At the r2SCAN ΔSCF on r2SCAN+rVV10 geometries level, a surface Ru atom (bonded to 9 Ru, and to O of the adsorbate; 0.1 Å above the adsorbate-free surface's top heavy atom; one of 4 alike) beside reacted O2 (split into 2 × O (on Ru)) on bare Ru(0001) surface (adsorbed at an areal density of 0.99/nm²) (remark: other products may be lower) shows a Ru 3d5/2 BE (vs. E_F, one-point calibration to experiment) of 279.97 eV, a Ru 3d5/2 binding energy shift relative to the substrate peak of -0.03 eV, an initial-state component of the Ru 3d5/2 binding energy shift with respect to the substrate line of 0.06 eV and a final-state term of ΔE_B(Ru 3d5/2) relative to the substrate peak of -0.09 eV.